Simulation summary

According to ωB97M-V//r2SCAN+rVV10, the reaction [C5H9O2]* + HfCl4 → Cl* + [C5H9O2]HfCl3* at a full inhibitor layer of pivalic acid (bound by tBuCOOH + OH* → C5H9O2* + H2O; 3.3 per nm²), less one molecule per cell, on amorphous HfO2 with 6.7 OH per 100 Å² of surface (in-plane cell area 1.19 nm²) (remark: not checked against measurements; in the adsorbed product the ligand only bridges to the surface; one patch of a glass that a learned potential made) has a reaction energy from the separated reactants to the adsorbed products of -2.61 eV.